[DFT (r2SCAN)] Sc2Co17C2 (space group C2/m): worst-axis ρ0λ = 18.4 ×10⁻¹⁶ Ω m², degree of transport spin polarisation = 47 %
[DFT (r2SCAN)] ScCr2S4 (space group Imma): worst-axis ρ0λ = 97.8 ×10⁻¹⁶ Ω m², degree of transport spin polarisation = 100 %
[DFT (r2SCAN)] La2In (space group No. 62): worst-axis ρ0λ = 34.9 ×10⁻¹⁶ Ω m², degree of transport spin polarisation = 28 %
[DFT (r2SCAN)] Y4Pd3Al (space group No. 25): worst-axis ρ0λ = 52.6 ×10⁻¹⁶ Ω m²
[DFT (r2SCAN)] Pd12Cu6Ge (space group No. 148): worst-axis ρ0λ = 20.6 ×10⁻¹⁶ Ω m²
[DFT (r2SCAN)] ZrCrAl5 (space group No. 123): worst-axis ρ0λ = 15.5 ×10⁻¹⁶ Ω m², degree of transport spin polarisation = -11 %
[DFT (r2SCAN)] La2Y3Ag3 (space group No. 71): worst-axis ρ0λ = 21.3 ×10⁻¹⁶ Ω m²
[DFT (r2SCAN)] YPd2Al2 (space group I4/mmm): worst-axis ρ0λ = 17.7 ×10⁻¹⁶ Ω m²
[DFT (r2SCAN)] LaMn4B4 (space group No. 13): worst-axis ρ0λ = 33.9 ×10⁻¹⁶ Ω m²
[DFT (r2SCAN)] Hf3CAs (space group Cmcm): worst-axis ρ0λ = 29.4 ×10⁻¹⁶ Ω m²
[r2SCAN+rVV10] Ba2InSbAs (space group No. 11): worst-axis ρ0λ = 83.1 ×10⁻¹⁶ Ω m²
[DFT (r2SCAN)] In2Sn (space group R-3m): worst-axis ρ0λ = 12.2 ×10⁻¹⁶ Ω m²
[DFT (r2SCAN)] Ba5Pt5Zn2 (space group C2/m): worst-axis ρ0λ = 85.9 ×10⁻¹⁶ Ω m²
[DFT (r2SCAN)] BaPt2B (space group No. 46): worst-axis ρ0λ = 33.2 ×10⁻¹⁶ Ω m²
[DFT (r2SCAN)] Ni3InGe2 (space group No. 191): worst-axis ρ0λ = 26.7 ×10⁻¹⁶ Ω m²
[DFT (r2SCAN)] YFe4Ga8 (space group No. 139): worst-axis ρ0λ = 22.1 ×10⁻¹⁶ Ω m²
[DFT (r2SCAN)] Mg2Pt4In3 (space group Cmce): worst-axis ρ0λ = 25.2 ×10⁻¹⁶ Ω m²
[DFT (r2SCAN)] ScPd2 (space group No. 62): worst-axis ρ0λ = 18.0 ×10⁻¹⁶ Ω m²
[DFT (r2SCAN)] La2Ni4Sn3Sb (space group No. 115): worst-axis ρ0λ = 25.2 ×10⁻¹⁶ Ω m²
[DFT (r2SCAN)] Ca3In2Ga (space group No. 164): worst-axis ρ0λ = 12.7 ×10⁻¹⁶ Ω m²
[DFT (r2SCAN)] AuSb2Se (space group Pmmm): worst-axis ρ0λ = 10.8 ×10⁻¹⁶ Ω m²
[r2SCAN+rVV10] UAsTe (space group No. 129): worst-axis ρ0λ = 195 ×10⁻¹⁶ Ω m², degree of transport spin polarisation = -82 %
[DFT (r2SCAN)] Ba2RhPtGa (space group No. 129): worst-axis ρ0λ = 69.2 ×10⁻¹⁶ Ω m²
[r2SCAN+rVV10] zirconium tritelluride (space group No. 63): worst-axis ρ0λ = 349 ×10⁻¹⁶ Ω m²